* O₂* on the Ni-terminated δ-Ni₂Si(100) surface (axes b < a < c): rev-vdW-DF2 (remark: this method missed its lab check on binding energies; some starts fell apart, so it may be short-lived) adsorption Gibbs free energy ΔG_ads(T, p) at T = 200 °C and p = 10 Pa, harmonic approximation -0.61 eV, adsorption Gibbs free energy ΔG_ads(T, p) at T = 300 °C and p = 10 Pa, harmonic approximation -0.37 eV, adsorption Gibbs free energy ΔG_ads(T, p) at T = 400 °C and p = 10 Pa, harmonic approximation -0.13 eV
* gaseous NFCl⁻, triplet, in loosely held pieces, anion of: chlorofluoronitrogen: ωB97X-D3(BJ) (remark: a ground state's spin is unsure) energy of zero-point vibrations 0.081 eV
* SiO₂ (amorphous, dried, strained and exposed Si, free OH: 1.4/nm²), In atom (in C2H6In; bonded to 2 C, and to O of the surface) of reacted InMe3 (split into C2H6In (on O) and CH3 (on Si)), adsorbed at an areal density of 0.69/nm²: r²SCAN+rVV10 (remark: one small patch, and a learned potential made the glass; the surface is metastable, as it has a lower form; other products may be lower) d_min(In–C) 2.13 angstrom, length of the longest indium–carbon bond 2.14 angstrom, interatomic distance of the In-O bond (adsorbate to substrate) 2.04 angstrom, perpendicular height above the outermost heavy atom of the adsorbate-free substrate 0.8 angstrom
* ZnMe2 adsorbed on Si0.5Ge0.5(100)-(2×1), with one H on each dimer atom, adsorbed as the whole molecule, 0.82 per square nanometre: r²SCAN+rVV10 (remark: one random arrangement of the alloy; at best metastable, as a reacted form is lower in r2SCAN+rVV10) net QTAIM charge of the adsorbate -0.02 e, vacuum-level change caused by the adsorbate 0.02 eV